Compound; System; Method; Remark; Result
gaseous InCl3(AsH3); name: (arsine)trichloroindium; binary-encounter-Bethe (BEB) theory on G0W0 levels//ωB97X-D3(BJ); not checked against measurements; "Maxwell-averaged electron ionisation rate coefficient ⟨σv⟩ at Te = 2 eV 4.2e-16 m³/s; Maxwell-averaged electron ionisation rate coefficient ⟨σv⟩ at Te = 3 eV 3.9e-15 m³/s; Maxwell-averaged electron ionisation rate coefficient ⟨σv⟩ at Te = 5 eV 2.7e-14 m³/s; Maxwell-averaged electron ionisation rate coefficient ⟨σv⟩ at Te = 10 eV 1.4e-13 m³/s"
PH₃ adsorbed on AlN(101̄0) whose surface Al and N atoms each bind a single F and a single H, respectively; molecular adsorption, coverage 1.08 nm⁻²; HSE06-D3//r²SCAN+rVV10; not checked against measurements; adsorption energy E_ads (negative = exothermic) -0.46 eV